First-principles data

Ba2SnBi2 [Cmc21], (100) surface, 7.0 Å film | PBEsol (remark: doubtful) | ionization energy: 2.97 eV
InGa<sub>4</sub>PSb<sub>4</sub>(11-20) [R3m], d<sub>slab</sub> = 6.4 Å | HSE06 | electron affinity: 4.43 eV
Ir<sub>2</sub>PdSn<sub>4</sub> [R-3m] | SevenNet-l3i5 (machine-learned potential) (remark: without LO-TO splitting) | highest zone-center phonon frequency: 157 cm-1
Pt<sub>4</sub>S<sub>3</sub>Se<sub>5</sub>, Se-site N (NSe) (site 4 of 5) in a sheet, 6.67% N doping | PBEsol | calculated widest gap near the Fermi level: 0.765 eV | calculated gap between filled and empty levels: 0.000 eV
In<sub>6</sub>P<sub>2</sub>As<sub>3</sub>Sb [P3m1], neutral vacant In site (VIn) (site 4 of 6), 36-atom supercell, referenced to the pure elements | PBEsol | formation energy: 0.28 eV
BaSr<sub>2</sub>FeSn<sub>2</sub>O<sub>9</sub> [P-3m1] | r²SCAN+rVV10 (remark: doubtful: it includes the strain energy of another functional's geometry) | formation energy: -2.44 eV/atom
IrIn [C2/m] | PBEsol | volume: 18.0 Å³/atom
Sc<sub>2</sub>NO(001) [C2/c], d<sub>slab</sub> = 8.9 Å | r²SCAN+D3(BJ) | work function: 1.68 eV
HfTaNiSi<sub>2</sub> [C2/m] | SOGGA (remark: doubtful: it includes the strain energy of another functional's geometry) | formation energy: -0.88 eV/atom
Lu<sub>12</sub>AsPS<sub>8</sub> [Amm2] | HSE06 | formation energy: -1.74 eV/atom
BaNi<sub>2</sub>Ga<sub>2</sub> [Cmcm] | r²SCAN+SOC | density of states within about 0.4 eV of the Fermi level: 0.600 states/eV per atom
CaCuAs [P-62m], (10-10) surface, 11.7 Å film | r²SCAN+D4 | electron affinity: 2.30 eV
BaFeS<sub>2</sub>O<sub>8</sub> [P-3] | PBEsol+DMFT | largest lasting moment of a d shell in the paramagnet: 3.864 μB | largest instantaneous moment of a d shell: 3.882 μB
Rh<sub>3</sub>Sn(111) [Pm-3m], d<sub>slab</sub> = 9.0 Å | PET-OMAD-S (machine-learned potential) | surface energy: 1.55 J/m2
tantalum pentoxide [Pmmn], Ta-site Pt (PtTa), 12.5% Pt doping | HSE06 (remark: doubtful: a hybrid seldom loses a moment, so this one has probably kept a false state from its start) | calculated widest gap near the Fermi level: 2.019 eV | calculated gap between filled and empty levels: 0.000 eV | net spin moment of the cell: 0.111 μB | largest spin moment on one atom: 0.035 μB; vs observed: undoped Ta2O5 (phase not stated): band gap 3.9 eV
Li2PdI6, K substituting for Li in a sheet, 1 in 8 | HSE06 | ionization energy: 6.76 eV
Pt<sub>7</sub>Cu [Fm-3m], Pt-site Ni (NiPt) (next to 12 Pt), 1 out of 28 | BEEF-vdW | substitution energy: -0.07 eV
Rb<sub>2</sub>MoWBr<sub>12</sub> [R-3m] | HSEsol | largest spin moment on one atom: 0.960 μB
ScPd<sub>5</sub>Ge<sub>2</sub> [Immm] | PBEsol+DMFT | calculated band gap: 0.00 eV
W<sub>3</sub>MoC<sub>4</sub>(100) [Imm2], d<sub>slab</sub> = 4.3 Å | PBEsol | density of states within about 0.2 eV of the Fermi level: 0.710 states/eV per atom
Ti<sub>3</sub>TaNb<sub>2</sub>Ru<sub>6</sub> [P-3m1] | HSE06 | density of states within about 0.4 eV of the Fermi level: 0.753 states/eV per atom
BaMg<sub>2</sub>AgIn [I4mm] | PET-OMat-S (machine-learned potential) | formation energy: -0.26 eV/atom
orthorhombic Nb₃MoCN₂ [#71] | WC | density of states within about 0.2 eV of the Fermi level: 0.401 states/eV per atom
W<sub>3</sub>MoSe<sub>3</sub>Te<sub>5</sub> [P3m1] | HSE06 | calculated widest gap near the Fermi level: 0.913 eV | calculated gap between filled and empty levels: 0.913 eV
Bi<sub>2</sub>Si<sub>3</sub>O<sub>9</sub> [P6<sub>3</sub>/m] | mBEEF (remark: doubtful: it includes the strain energy of another functional's geometry) | formation energy: -2.48 eV/atom
Ga<sub>3</sub>PAsSb [Pmn2<sub>1</sub>] | r²SCANh | calculated widest gap near the Fermi level: 0.981 eV | calculated gap between filled and empty levels: 0.981 eV
Ba2CuO2ClBr [Fmm2] | PBEsol+DMFT | largest lasting moment of a d shell in the paramagnet: 0.833 μB | largest instantaneous moment of a d shell: 0.931 μB
C40 VSi2 [P6422], (11-20) surface, 5.3 Å film | rMS-RPBEl | density of states within about 0.2 eV of the Fermi level: 0.666 states/eV per atom
Ti<sub>2</sub>AgAl<sub>5</sub> [P4/mmm] | HSE06 | density of states within about 0.4 eV of the Fermi level: 0.308 states/eV per atom
CaPd2InGa [P4/nmm], (100) surface, 6.5 Å film | PBEsol | surface energy: 1.00 J/m2
HfPd<sub>5</sub>Zn [P4/mmm], neutral vacant Pd site (VPd) (12-fold site), 28-atom supercell, referenced to the pure elements | PBEsol | formation energy: 1.88 eV
In<sub>2</sub>SSe<sub>2</sub> [C2/m], two-dimensional structure, 2 ML | HISS | calculated smallest direct gap: 2.600 eV | hole mass (harmonic mean over directions): 0.319 m_e